Computed values

Within RPBE//rev-vdW-DF2, the reaction Co(iPr-amd)2* + H* → Co(iPr-amd)* + HiPr-amd* on Si-terminated CoSi2(111) (HiPr-amd: N,N'-diisopropylacetamidine, iPr-amd: N,N'-diisopropylacetamidinate) (remark: the path may rise further; the barrier may be far too high, as the path may not begin at the reactant's lowest pose; only an estimate, as no saddle converged) is found to have an activation energy relative to the separately adsorbed reactants of 0.73 eV.